DFT results

Q: What does r2SCAN-D4//ωB97X-D3(BJ) give for gaseous Ti(vinyl)(NMe2)3 (name: tris(dimethylamido)(vinyl)titanium) (remark: not checked against measurements)?
A: The VIE is 7.22 eV, the adiabatic ionisation potential (AIP) for forming the rearranged cation is 6.77 eV, the EA (adiabatic) is 0.32 eV and the anion vertical detachment energy is 0.77 eV.